Simulation summary

Crystal & Symmetry & Method & Bulk elastic modulus [GPa] \\
\hline
rhombohedral AlAsBSb & No. 160 & GGA-PBEsol & 83 \\
Sc3GaN4 & Pmmm & GGA-PBEsol & 213 \\